Computed values

- Au2Al (Cmc21): optPBE-vdW electronic density of states near the Fermi level (within about 0.4 eV) 0.292 states/eV per atom
- tetragonal Ti2NbZn (P4/mmm, #123), Ta_Nb center, site fraction 1/8: DFT (PBEsol) electronic density of states near the Fermi level (within about 0.4 eV) 1.009 states/eV per atom
- Ti3Ir2Ge3 (P-62m), Si substituting for Ge, 1 in 9: HSE12s electronic density of states near the Fermi level (within about 0.4 eV) 0.477 states/eV per atom
- TiPtSO3 (Cm): HSEsol electronic density of states near the Fermi level (within about 0.4 eV) 0.143 states/eV per atom